Calculated properties

| formula | space group | case | theory | remark | result | experimental value |
|---|---|---|---|---|---|---|
| Fe₁₃Ir₃(110) surface | No. 123 | - | r²SCAN | - | specific surface energy 2.5 J m-2 | - |
| TaWMnSi₆ | No. 107 | - | r²SCAN | - | bulk elastic modulus 191 GPa | - |
| HfTa2Co2CuInSnGe | P3m1 | (0001) surface, no spin | r²SCAN | may be polar | specific surface energy 2.0 J m-2 | - |
| AcGe₂ | No. 212 | - | r²SCAN | - | formation energy per atom -0.5 eV atom⁻¹ | - |
| La₂Sn | No. 139 | - | r2SCAN+rVV10 | - | volume per atom 31 Å³/atom | - |
| LiBiS₂ | No. 141 | - | r2SCAN+rVV10 | - | volume per atom 21 Å³/atom | - |
| InAlN₂ | No. 26 | Zr substituting for Al | a hydrogen-like model (on r2SCAN+rVV10's band mass) | a hydrogen-like estimate | zirconium donor binding energy 0.03 eV; ionisation energy of the defect's deepest level with respect to the closer band edge 0.03 eV | - |
| Al₂Si₂O₇ | No. 2 | - | the RPA on two polymorphs (on r2SCAN's orbitals) | - | RPA energy relative to the other polymorph 99 meV/atom | - |
| orthorhombic CaVO₃ | - | - | r2SCAN+U | - | formation energy per atom -2.9 eV atom⁻¹ | - |
| Ti₁₅Ga₅Sn₄ | No. 63 | - | r²SCAN | - | largest local moment 0.53 μB; energy of the lowest non-ferromagnetic order relative to the ferromagnetic state -8 meV per magnetic atom | - |
| K2NaInSb2 | Ibam | - | r2SCAN+rVV10 | - | magnetic moment per atom 0.0 μB per atom | - |
| Mn₂Cr(BO₃)₃ | No. 15 | - | HSE06 | - | formation energy per atom -2.3 eV atom⁻¹ | - |
| Lu₃MgAs₃Te | No. 129 | - | HSE06 | - | calculated electronic band gap 0.0 eV | - |
| Rb₂LaSb₄O₁₂F | No. 12 | - | HSE06 | - | calculated electronic band gap 4.2 eV | - |
| Li₂SrO₂ | No. 164 | - | an estimate of Ce³⁺'s light (r2SCAN+U ΔSCF and a learned potential's force constants) | - | Ce(III) luminescence Stokes shift (est.) 0.32 eV; estimated spectral width of each of the two luminescence bands of trivalent cerium at 300 K 232 meV | - |
| ZrRuBeSi | No. 216 | - | PBEsol | - | magnetic moment per atom 0.0 μB per atom | - |
| In₂Se₃ | No. 70 | - | r2SCAN+rVV10 | - | formation energy per atom -0.7 eV atom⁻¹ | In2Se3 (α): formation enthalpy -344 kJ/mol (298.15 K, combustion calorimetry) |
| Hf₃Sn₂B₄ | No. 187 | - | PBEsol | - | shear elastic modulus 116 GPa; tensile modulus 278 GPa | - |
| Cs₂AgScF₆ | No. 225 | - | r2SCAN+rVV10 | - | CBM effective mass 0.61 m₀ | - |
| Li₃I₂Br | No. 36 | - | HSEsol | - | magnetic moment per atom 0.0 μB per atom | - |
| Pa₄N₅Te₃(010) surface | No. 63 | - | r²SCAN | - | WF 5.9 eV | - |
| Na₂HI | No. 152 | non-spin-polarized | r2SCAN+rVV10 | - | volume per atom 26 Å³/atom | - |
| KCa₅Sb₃ | No. 129 | - | r2SCAN+rVV10 | - | formation energy per atom -1.0 eV atom⁻¹ | - |
| Hg8AlSbSi2Te16 | P-4 | (101) surface | r2SCAN+rVV10 | - | specific surface energy 0.4 J m-2 | - |